Calculated properties

Boltzmann transport with scattering in proportion to the density of states (r²SCAN's bands fitted to HSE06's, without spin-orbit coupling) gives monoclinic Sc₃BiS₆ (P2₁/m) (temperature: 900, bands: hse06, doping: 19) a S (ne = 10¹⁹ cm⁻³, T = 900 K, τ⁻¹ ∝ DOS) of -416 μV/K and a Seebeck coefficient α at nh = 10¹⁹ cm⁻³ and T = 900 K with relaxation time τ ∝ 1/DOS of 404 μV/K. DFT-r2SCAN predicts that FeNi5 (Cmmm) has a shear modulus of 105 GPa and a Young modulus of 271 GPa. G₀W₀@r²SCAN (with r²SCAN's spin-orbit coupling added) gives monoclinic lutetium pyrosilicate (C2/m) a calculated G0W0+SOC direct band gap of 7.50 eV and a smallest vertical gap minus band gap by single-shot GW including spin-orbit effects of 0.00 eV. r²SCAN+rVV10 gives the (11-21) surface of 1T-GeTe2 (P-3m1) (remark: perhaps lowered by a distortion) a surface energy σ of 0.20 J/m2. optB86b-vdW gives monoclinic MoTa₂SeS₅ (Cm) a theoretical density of 6.71 g/cm³, a formation energy with respect to competing phases of 18 meV/atom and a DOS at EF of 0.60 per eV per atom. r²SCAN+rVV10 predicts that HoNi2Ge2 (I4/mmm) has an average volume per atom of 15.5 Å³ per atom. r²SCAN+rVV10 gives orthorhombic Li₂KAs (011) (Pmmn) an ionization potential of 2.42 eV. DFT-r2SCAN predicts that cubic AlPd₆Y₁₂ (532) (Im3̄) has a surface energy σ of 1.20 J/m2.